DFT results

the reaction Ru(dmbd)(CO)3* → Ru(CH3C(CH)C(CH2)CH3)(CO)3* + H* on Ru(0001) precovered with 3.8 CO per nm², 1.59 nm² cell, dmbd: 2,3-dimethylbutadiene / rev-vdW-DF2 / C-H separation at the saddle point for the dissociating bond: 1.61 Å / magnitude of the TS imaginary frequency with the slab atoms held fixed: 786 1/cm / q_Bader(ads) at the TS: -1.09 e / change in forward activation energy on including zero-point energy: -0.15 eV
the reaction (Cp)* → cyclo[CCHCHCHCH]* + H* on Ir(111) precovered with 3.9 N per nm², 1.03 nm² cell / rev-vdW-DF2 / C-H separation at the saddle point for the dissociating bond: 1.53 Å / magnitude of the TS imaginary frequency with the slab atoms held fixed: 791 1/cm / q_Bader(ads) at the TS: -0.07 e / change in forward activation energy on including zero-point energy: -0.18 eV